{"compound": "IGZO (ZnInGaO4)", "space_group": "#160", "system": "Ce_In, ordered approximant, net defect charge +1 e, 1×10²⁶ defects/m³, e-ph scattering omitted", "method": "PBEsol (partly with r2SCAN force constants) + T-matrix and Boltzmann transport", "remark": "the same calculation in r2SCAN missed its lab check on dopants that give free carriers; the real, disordered material conducts heat much less well", "average phonon-defect relaxation rate 1/τ at 0.5 THz, mass mismatch only [ns⁻¹]": 0.00086, "average phonon-defect relaxation rate 1/τ at 1 THz, mass mismatch only [ns⁻¹]": 0.015, "average phonon-defect relaxation rate 1/τ at 1.5 THz, mass mismatch only [ns⁻¹]": 0.087, "average phonon-defect relaxation rate 1/τ at 2 THz, mass mismatch only [ns⁻¹]": 0.41, "average phonon-defect relaxation rate 1/τ at 3 THz, mass mismatch only [ns⁻¹]": 3.7, "average phonon-defect relaxation rate 1/τ at 4 THz, mass mismatch only [ns⁻¹]": 5.6}
{"compound": "monoclinic hafnium dioxide", "space_group": "#14", "system": "Co_Hf, q = -2, S = 3/2, without phonon–carrier scattering, n_def = 1×10²⁰ cm⁻³", "method": "HSE06 (partly with r2SCAN force constants) + T-matrix and Boltzmann transport", "remark": "the same calculation in r2SCAN missed its lab check on dopants that give free carriers; leaves out scattering by the defect's spin or reorientation; the host's anharmonic force constants fit less well than usual", "average phonon-defect relaxation rate 1/τ at 1.5 THz, mass mismatch only [ns⁻¹]": 0.47, "average phonon-defect relaxation rate 1/τ at 2 THz, mass mismatch only [ns⁻¹]": 1.5, "average phonon-defect relaxation rate 1/τ at 3 THz, mass mismatch only [ns⁻¹]": 9.5, "average phonon-defect relaxation rate 1/τ at 4 THz, mass mismatch only [ns⁻¹]": 33, "average phonon-defect relaxation rate 1/τ at 6 THz, mass mismatch only [ns⁻¹]": 46, "average phonon-defect relaxation rate 1/τ at 8 THz, mass mismatch only [ns⁻¹]": 33}
{"compound": "rutile germanium oxide", "system": "C_O, 1 × 10²⁰ cm⁻³ defects in the -1 charge state, 1 unpaired electron each, excluding scattering by free carriers", "method": "r2SCAN + T-matrix and Boltzmann transport", "remark": "this method missed its lab check on dopants that give free carriers; leaves out scattering by the defect's spin or reorientation", "average phonon-defect relaxation rate 1/τ at 1.5 THz, mass mismatch only [ns⁻¹]": 0.00045, "average phonon-defect relaxation rate 1/τ at 2 THz, mass mismatch only [ns⁻¹]": 0.0014, "average phonon-defect relaxation rate 1/τ at 3 THz, mass mismatch only [ns⁻¹]": 0.0062, "average phonon-defect relaxation rate 1/τ at 4 THz, mass mismatch only [ns⁻¹]": 0.017, "average phonon-defect relaxation rate 1/τ at 6 THz, mass mismatch only [ns⁻¹]": 0.12, "average phonon-defect relaxation rate 1/τ at 8 THz, mass mismatch only [ns⁻¹]": 0.78}
{"compound": "beta-Si3N4", "space_group": "P63/m", "system": "As on N's site, 6h N site, charge -2, As relaxed off the site, no free-carrier scattering, 1e20 defects/cm³", "method": "PBEsol (partly with r2SCAN force constants) + T-matrix and Boltzmann transport", "remark": "the same calculation in r2SCAN missed its lab check on dopants that give free carriers; this method makes the pure crystal's conductivity far too high", "average phonon-defect relaxation rate 1/τ at 2 THz, mass mismatch only [ns⁻¹]": 1.1, "average phonon-defect relaxation rate 1/τ at 3 THz, mass mismatch only [ns⁻¹]": 15, "average phonon-defect relaxation rate 1/τ at 4 THz, mass mismatch only [ns⁻¹]": 130, "average phonon-defect relaxation rate 1/τ at 6 THz, mass mismatch only [ns⁻¹]": 100, "average phonon-defect relaxation rate 1/τ at 8 THz, mass mismatch only [ns⁻¹]": 71, "average phonon-defect relaxation rate 1/τ at 12 THz, mass mismatch only [ns⁻¹]": 52}
{"compound": "beta-Ga2O3", "space_group": "C2/m", "system": "Sr on Ga's site, octahedral Ga site, charge -1, no free-carrier scattering, 1e20 defects/cm³", "method": "PBEsol (partly with r2SCAN force constants) + T-matrix and Boltzmann transport", "remark": "the same calculation in r2SCAN missed its lab check on dopants that give free carriers", "average phonon-defect relaxation rate 1/τ at 1.5 THz, mass mismatch only [ns⁻¹]": 0.036, "average phonon-defect relaxation rate 1/τ at 2 THz, mass mismatch only [ns⁻¹]": 0.15, "average phonon-defect relaxation rate 1/τ at 3 THz, mass mismatch only [ns⁻¹]": 1.0, "average phonon-defect relaxation rate 1/τ at 4 THz, mass mismatch only [ns⁻¹]": 4.9, "average phonon-defect relaxation rate 1/τ at 6 THz, mass mismatch only [ns⁻¹]": 2.9}
{"compound": "aluminium nitride (AlN)", "system": "Zr_Al, q = -1, S = 2/2, without phonon–carrier scattering, n_def = 1×10²⁰ cm⁻³", "method": "r2SCAN + T-matrix and Boltzmann transport", "remark": "this method missed its lab check on dopants that give free carriers; leaves out scattering by the defect's spin or reorientation", "average phonon-defect relaxation rate 1/τ at 2 THz, mass mismatch only [ns⁻¹]": 0.81, "average phonon-defect relaxation rate 1/τ at 3 THz, mass mismatch only [ns⁻¹]": 6.0, "average phonon-defect relaxation rate 1/τ at 4 THz, mass mismatch only [ns⁻¹]": 38, "average phonon-defect relaxation rate 1/τ at 6 THz, mass mismatch only [ns⁻¹]": 200, "average phonon-defect relaxation rate 1/τ at 8 THz, mass mismatch only [ns⁻¹]": 60, "average phonon-defect relaxation rate 1/τ at 12 THz, mass mismatch only [ns⁻¹]": 63}